Computed values

Within r2SCAN+U, K3Cu2CrCl9 [P-3m1] is found to have a formation energy from the elements of -1.5 eV atom⁻¹.